[LDA] MgBr2 (R-3m), using the MgCl2 cell parameters: bulk modulus = 73 GPa
[PET-OMat-S (machine-learned potential)] SrBa3O4 (Pm-3m): bulk modulus = 69 GPa
[PBEsol] MgO (Fm-3m), under biaxial strain of +1% in the (001) plane: density = 3.539 g/cm³, mean distance to the nearest neighbour = 2.092 Å, shortest distance from O to its first shell of neighbours = 2.092 Å, longest distance from O to its first shell of neighbours = 2.126 Å, strain normal to the (001) plane = -0.596 %; vs experiment: unstrained MgO (periclase, Fm-3m): density 3.6 g/cm³ (298 K)
[PBEsol] NbCoPb (F-43m), +4.5% biaxial strain in the (110) plane, other dimensions held: lowest optical phonon at the zone centre (negative if imaginary) = 143.6 cm⁻¹
[SevenNet-l3i5+D3(BJ) (machine-learned potential)] Pb2BrI3 (P3m1): elastic constant C44 = 4.62 GPa, Poisson's ratio (Hill average) = 0.315
[rSCAN] AlMoN2 (P3m1): density of states within about 0.2 eV of the Fermi level = 0.734 states/eV per atom, mean Fermi velocity = 2.365 10⁵ m/s
[r2SCAN] InPd (P-6m2): calculated band gap = 0.00 eV; vs experiment: InPd (B2, Pm-3m): band gap 0 eV (a metal, no gap)
[PBE] Zn3Pt3Ge2 (Pm), under biaxial strain of -1.6% in the (001) plane: calculated band gap = 0.00 eV
[CHGNet 0.3.0 (machine-learned potential)] Ni3Co3Fe2 (Pmmm), under biaxial strain of +1.5% in the (001) plane: volume = 11.1 Å³/atom
[PBE] SnS, sheet (remark: without LO-TO splitting): highest zone-center phonon frequency = 239 cm-1
[PBE] NiCo3Fe4 (Cmmm), -1.5% uniaxial deformation along [010]: longest distance from Ni to its first shell of neighbours = 2.909 Å, mean transverse strain = 0.639 %
[LDA] Ga3InSe2S2 (P3m1): mean electron effective mass = 0.12 m_e
[r2SCAN] Nb3Ti2N5 (R-3m): volume = 10.2 Å³/atom
[r2SCAN] GeBi2Se2Te2, nanosheet, in-plane uniaxial ε = -2%, ⊥ shortest lattice translation (remark: doubtful): ionization energy = 4.49 eV
[PBE+D3(BJ)] W3MoS6Te2 (Pm): hole mass (harmonic mean over directions) = 0.842 m_e, shear modulus (Hill average) = 42.32 GPa, Young's modulus (Hill average) = 102.0 GPa, Poisson's ratio (Hill average) = 0.205
[PBE] AlGa5P6 (P3m1), (0001) plane strained biaxially by +1%, remaining dimensions unchanged: energy relative to the unstrained cell = 2.539 meV/atom, mean in-plane stress, positive in tension = 1.898 GPa